First-principles data

crystal	space group	system	theory	remark	result
amorphous GeSe2	-	one N2 molecule, at one cell's lowest site, centred 1.89 Å from the nearest atom of the undisturbed glass, closest contact N to Se 3.34 Å, at rest	r²SCAN+rVV10	a learned potential made the glass; counted from a lower form of the glass	Bader charge of the molecule -0.04 e; bond length in the molecule 1.113 Å; largest displacement of an atom of the glass 1.98 Å; strain energy of the glass 0.02 eV
amorphous phase of In-Ga-Zn-O with 1:4:1 cation stoichiometry	-	O atom (bonded to 1 In and 2 Ga at 1.85 to 2.07 Å), defect-free, melt-quenched sample 6	r²SCAN	such values missed their lab check; a learned potential made the glass	quadrupole coupling C_Q of ¹⁷O 5.95 MHz; field-gradient asymmetry η 0.23
CaF2	Fm-3m	Na on Ca's site next to interstitial H, charge 0, C2v symmetry, atom: the defect's H, with 2 F, 1 Na and 1 Ca as neighbours	r²SCAN	-	distance H···F (to the nearest acceptor that the F-H faces) 1.13 Å; distance F···F (to the nearest acceptor that the F-H faces) 2.26 Å; angle F-H···F (to the nearest acceptor that the F-H faces) 170 degrees
B-Nb2O5	-	Cd substitutional on Nb	DD-RSH-CAM	-	distance from the Cd atom to its nearest neighbour, O (charge +2) 2.12 Å; displacement of the Cd atom from the lattice site (charge +2) 0.40 Å; distance from the Cd atom to its nearest neighbour, O (charge +1) 2.15 Å; displacement of the Cd atom from the lattice site (charge +1) 0.23 Å; distance from the Cd atom to its nearest neighbour, O (charge 0) 2.13 Å; displacement of the Cd atom from the lattice site (charge 0) 0.35 Å
W_In point defect close to the interface of amorphous HfO2 on amorphous In3GaZn2O8	-	d = 0.7 Å from interface 2 into a-In3GaZn2O8, local coordination 6 × O	HSE	one site in one model; this method missed its lab check	isotropic W-183 hyperfine coupling of the atom with the most spin (charge state +2) -46.2 MHz
the reaction 8/3 Ti(CH3)Cl3(g) + 8/3 [Al(CH3)2Cl]2(g) → TiAl2(s) + 5/3 TiCl4(g) + 10/3 Al(CH3)Cl2(g) + 10 CH3(g)	-	-	CCSD(T) with measured sublimation enthalpies and rev-vdW-DF2's formation energy of the solid	-	reaction enthalpy at 298 K 19.50 eV
amorphous SiO2 with 4.1 OH per nm²	-	reaction O-H* + Si3H8 → O-SiH2(SiH3)* + SiH4 (first ligand exchange), 1.45 nm² cell	transition-state theory on rev-vdW-DF2//r²SCAN+rVV10	r2SCAN+rVV10 missed its lab check on barriers; one patch of a glass that a learned potential made	log10 of the rate constant of crossing the barrier in s⁻¹ (from the adsorbed state, 300 °C) -3.1; log10 of the rate constant of crossing the barrier in s⁻¹ (from the adsorbed state, 400 °C) -0.9
Mo(110)–amorphous Al2O3–Mo(110) junction with O added at an areal density of 6.2 nm⁻²	-	Mo atom (bonded to 3 O at 2.18 to 2.40 Å and 7 Mo at 2.63 to 3.29 Å; 3.1 Å from the defect's centre; in the electrode's outer plane) at La on Mo's site (0.6 Å outside the electrode's outer plane) in a stack	LAK ΔSCF on r²SCAN geometries	atoms' shifts narrowly missed their lab check; one small model of the interface; the stack has a lower, rebuilt form	core-level Mo 3d5/2 binding energy (from the Fermi level, calibrated to one measured line) 228.12 eV; core-level Mo 3d binding-energy shift (relative to the mean line inside the electrode without the defect) 0.01 eV
antipolar orthorhombic Pbca Hf0.75Zr0.25O2 with a magnesium cation fraction of 3.12% and a compensating oxygen-vacancy concentration of 1.56% of O sites	-	zero pressure, one Hf23Zr8MgO63 SQS	r²SCAN+rVV10	-	effective coordination number of Mg 5.9; mean bond length of Mg 2.126 Å; effective coordination number of Hf 6.8; mean bond length of Hf 2.129 Å; effective coordination number of Zr 6.7; mean bond length of Zr 2.149 Å
bare monoclinic ZrO2(001)	-	ordered monolayer of the carboxylic acid C5H10O2 (R-COOH → RCOO* + H*, R = butyl, H* on a surface anion), 3.73 molecules per nm², 1 per cell	optB88-vdW on rev-vdW-DF2 geometries	not checked against measurements; the surface may rebuild to a lower form; includes a rearrangement of the surface	reaction energy per molecule (from the uncoated surface and the gas, negative if favourable) -2.72 eV
hexagonal TiB2	P6/mmm, hexagonal	K diffusion via vacancies, Ti-site substitutional–vacancy pair, vacancy also on the Ti site	RPBE on r²SCAN geometries	not checked against measurements; activation energies built on it missed their lab check	migration barrier (within the (001) plane) 5.00 eV; upper bound on the migration barrier (in all three dimensions) 8.20 eV; top of the highest hop in which the guest moves (above the lowest guest-vacancy pair) 1.40 eV
amorphous In-Zn-O with In:Zn = 1:1	-	O atom (bonded to 1 In and 3 Zn; 2.64 Å from the defect) at an O vacancy (charge 0; the missing O was bonded to 2 In and 2 Zn; nearest metals In at 1.4 Å, Zn at 1.7 Å, In at 2.6 Å, Zn at 2.7 Å and Zn at 3.0 Å)	LAK on r²SCAN geometries	such values missed their lab check; a learned potential made the glass; it may ionize in a larger cell	quadrupole coupling C_Q of ¹⁷O -1.80 MHz
reaction Cu(hfac)(cod)(g) → Cu(s) + 41/4 C(s) + CO2(g) + 7/4 CH4(g) + 6 HF(g)	-	cod: 1,5-cyclooctadiene, hfac: hexafluoroacetylacetonate	rev-vdW-DF2	this method missed its lab check, putting depositions too far uphill	electronic reaction energy -5.87 eV; reaction free energy with each gas at 1 bar (200 °C) -11.42 eV; reaction free energy with each gas at 1 bar (300 °C) -12.47 eV; reaction free energy with each gas at 1 bar (400 °C) -13.51 eV
(001) CuCl2	-	ligand transfer Cl* + Sn(acac)2 → acac* + SnCl(acac), which hands acac to a top Cu atom (originally bonded to 4 Cl), simulation cell with a 1.67 nm² cross-section parallel to the surface	HSE06-D3(BJ)//r²SCAN+rVV10	not checked against measurements; a lower magnetic state may exist; its electronic state is in doubt; the gas is oxidised by the surface as it binds	adsorption energy before reaction (negative if bound) -1.22 eV
an As vacancy with added 2 F near the interface of Al2O3 on Ga-terminated GaAs(001)	-	1.7 Å into the GaAs from interface 1, the upper cation-terminated (001) face of GaAs against Al2O3	HISS	one site in one model; a metastable level in HSE06; the same calculation in HSE06 missed its lab check	transition level above valence band of GaAs (+1/0) 1.15 eV; transition level above valence band of GaAs (0/-1) 1.09 eV
reaction Mo(N(CH3)2)4* → Mo(CH3NCH2)(N(CH3)2)3* + H* on Si-terminated tetragonal MoSi2(112) precovered with 4.8 I per nm²	-	1.65 nm² of surface per periodic cell	rev-vdW-DF2	this method missed its lab check on clean surfaces' barriers; the layer rearranges into a higher form than its reference, and a lower one may exist; it binds differently on the clean surface	energy of the transition state less that on the clean surface, both relative to the gas 1.63 eV
amorphous Ga-Zn-O with Ga:Zn = 1:2	-	O atom (neighbours Ga at 1.81 Å (which has 4 O), Zn at 1.93 Å (4 O), Zn at 2.02 Å (5 O), Zn at 2.10 Å (5 O)), sample 3, generated by quenching, no defect introduced, smeared by 1 eV, energy axis anchored to the peak position measured for ZnO	LAK with a full core hole on r²SCAN geometries	such values missed their lab check; a learned potential made the glass	onset of the O K-edge absorption (where the cross-section reaches 0.25 Mb) 532.08 eV; centroid of the O K-edge absorption (over 528 to 548 eV) 538.96 eV; peak energy of the O K-edge absorption (1st of 4 peaks) 534.7 eV; peak energy of the O K-edge absorption (2nd of 4 peaks) 537.0 eV; peak energy of the O K-edge absorption (3rd of 4 peaks) 540.6 eV; peak energy of the O K-edge absorption (4th of 4 peaks) 542.3 eV
Ta(CH3O)(NH2)* → Ta(CH3O)* + NH2* on TaN(10-11) (ε phase, N-term.)	-	-	r²SCAN+rVV10//rev-vdW-DF2	the same calculation in rev-vdW-DF2 missed its lab check	activation barrier from the adsorbed reactant 0.69 eV
β-Si3N4(0001) surface terminated with 6.0 NH2 and 6.0 NH per nm²	-	band of the antisymmetric N-H stretch of hydrogen-bonded NH2 bonded to Hf and Si (one mode per cell) at the reacting site before the step N-HfCl3* + N2H4 → N-HfCl2(NHNH2)* + HCl (earlier: HfCl4 binds at N-H and loses Cl as HCl), cell covering 1.5 square nanometres	GGA-PBEsol	not checked against measurements; rough, from few k-points	infrared intensity (per cell, summed over both in-plane directions) 350 km/mol
(01-12) InF3	-	reaction In(OiPr)3* → In vacancy + In(OiPr)3(g) at a top In atom (originally bonded to 6 F), simulation cell with a 1.17 nm² cross-section parallel to the surface	ωB97M-V//r²SCAN+rVV10	not checked against measurements; a state may be metastable	desorption energy of the etch product 5.09 eV
hexagonal Pd2Si	P-62m, hexagonal	Os diffusion via vacancies, Pd-site substitutional–vacancy pair, vacancy also on the Pd site	r²SCAN	this method missed its lab check	activation energy of diffusion at a fixed vacancy concentration 1.36 eV
reaction Cu(hfac)2(g) + Al(CH3CH(CH2)CH3)3(g) → CuAl(s) + 2 Hhfac(g) + 1/2 CH3CH(CH3)CH3(g) + 5/2 CH3C(CH2)CH3(g)	-	Hhfac: hexafluoroacetylacetone (enol), hfac: hexafluoroacetylacetonate	rev-vdW-DF2	this method missed its lab check, putting depositions too far uphill	electronic reaction energy -0.12 eV; reaction free energy with each gas at 1 bar (200 °C) -2.67 eV; reaction free energy with each gas at 1 bar (300 °C) -3.16 eV; reaction free energy with each gas at 1 bar (400 °C) -3.64 eV
protonolysis reaction Nb(CH3O)3F2(g) + CH3OH(g) → Nb(CH3O)4F(g) + HF(g)	-	-	collision-limit rate theory on r²SCAN-D4//ωB97X-D3(BJ)	the same calculation in ωB97M-V missed its lab check on rates; no saddle was found, and the real rate may be far lower; a second search found a slower path, over a saddle	log10 of an upper bound on the rate constant in cm³ molecule⁻¹ s⁻¹ (100 °C, high-pressure limit) -14.4; log10 of an upper bound on the rate constant in cm³ molecule⁻¹ s⁻¹ (200 °C, high-pressure limit) -13.5; log10 of an upper bound on the rate constant in cm³ molecule⁻¹ s⁻¹ (300 °C, high-pressure limit) -12.9; log10 of an upper bound on the rate constant in cm³ molecule⁻¹ s⁻¹ (400 °C, high-pressure limit) -12.5
4H-SiC	P63mc	Al on Si's site next to Cl on C's site, 4H polytype, charge +1, spin 1/2, on the hexagonal site of C and the hexagonal site of Si, about Cs symmetry, nucleus: Si with 4 C at 1.89 to 1.91 Å and 1 Si at 2.64 Å, 2.64 Å from the atom with the most spin	HSE	rough, as it's sensitive to the k-mesh; the isotropic part lacks core polarization	isotropic ²⁹Si hyperfine coupling a -0.10 MHz; axial ²⁹Si hyperfine coupling b (A∥ = a + 2b) -1.36 MHz